First-principles data

| crystal | space group | case | functional | remark | result |
|---|---|---|---|---|---|
| La-Pd-Zn compound La$_{4}$PdZn | P4/mcc, no. 124 | - | PBEsol | - | E$_{form}$ -0.31 eV atom⁻¹ |
| vanadium hafnium niobium carbide (VHfNbC$_{3}$) | P3m1, no. 156 | $\mathrm{Vac_{Hf}}^{0}$, supercell of 24 atoms | r2SCAN+SOC | - | density of states within about 0.4 eV of the Fermi energy 0.339 states/eV per atom |
| Cu6TaNbSe8 | I-4m2 | - | HSE06 | - | calculated largest spacing between adjacent energy levels near the Fermi level 2.365 eV; calculated E$_{LUMO}$ − E$_{HOMO}$ 2.365 eV |
| calcium rhodium silicide (CaRhSi) | P4/nmm, no. 129 | $\mathrm{As_{Si}}$, 1/8 substitution | r2SCAN | - | cell length a 4.106 angstrom; c-axis length 6.995 angstrom; doped-site bond distance d$_{avg}$, averaged over the 4 nearest neighbours 2.590 angstrom; ΔV$_{atom}$/V$_{atom}$ 0.626 % |
| Fe5Co7Pt2 | C2/m | neutral Co-on-Fe antisite (next to 8 Co), 28-atom cell | r2SCAN | - | mean radial shift ⟨Δr⟩ of the defect's first neighbours (negative if inward) -0.011 angstrom; max. displacement of host atoms 0.018 angstrom |
| Ba4PdCuZn2 | P-6m2 | (11-20) surface, 6.7 Å film | HSE06 | - | calculated electronic band gap 0.00 eV |
| Mg-Au-Al compound MgAu$_{8}$Al$_{2}$ | C2/m, no. 12 | (100) slab, 13.8 Å thick | r2SCAN | - | calculated electronic band gap 0.00 eV |
| L12 MnNi3 | Pm-3m | Si substituting for Ni, 1 in 24 | PET-OMat-S (machine-learned potential) | - | ΔE$_{sub}$ -1.27 eV |
| Ru5Al6 | C2/m | Zn substituting for Al (13-fold site), 1 in 18 | PBEsol | - | ΔE$_{sub}$ 1.43 eV |
| V-W-Ru compound V$_{4}$WRu | Cmmm, no. 65 | (100) slab, 8.4 Å thick | r2SCAN+SOC | - | density of states within about 0.2 eV of the Fermi energy 0.863 states/eV per atom |
| Mg$_{2}$Ga$_{2}$S$_{2}$Se$_{3}$ | P$\bar{3}$m1, no. 164 | two-dimensional (2D) nanosheet, 1-layer slab | r2SCAN+D3(BJ) | - | electron affinity χ 3.70 eV |
| Mg3Cd2ZnTe6 | P-4m2 | Sb substituting for Te (site 2 of 3), 1 in 24 | DSH | doubtful | calculated largest spacing between adjacent energy levels near the Fermi level 1.461 eV; total spin moment m$_{s}$ of the cell 1 μ_B; largest on-site spin moment 0.323 μ_B |